Calculated properties

Q: What does DFT-HSE06 give for hexagonal HfTe₂ (P6₃mc, hexagonal)?
A: The computed band gap is 0.06 eV.

Q: What does DFT-r2SCAN give for monoclinic Na₂O₇Ti₃ (P2₁/m, monoclinic)?
A: The computed band gap is 3.57 eV.
In experiments on it, the optical gap is 3.7 eV (pristine, undoped, UV-vis diffuse reflectance).